When C4CrNb3 in Pm-3m, #221 is calculated with SCAN+rVV10, the net moment is 0.29 μB/atom. We ran DFT (LDA) on Co5Pd in P-3m1, #164 (at 15 GPa) and found that its net moment is 1.38 μB/atom.